Simulation summary

(001)-oriented Ag2Cd2GaAsTe6 surface in Cm, No. 8 / r2SCAN (remark: may be polar) / surface energy 0.26 J/m²
WBSe3 in P3m1, (01-14) surface / r2SCAN+rVV10 (remark: may be polar) / surface energy 1.19 J/m²
(110)-oriented Sr2OCl2 surface in Ibam, No. 72 / r2SCAN / surface energy 0.46 J/m²
(311)-oriented Rh2Ge surface in Fm-3m, No. 225 / r2SCAN / surface energy 1.81 J/m²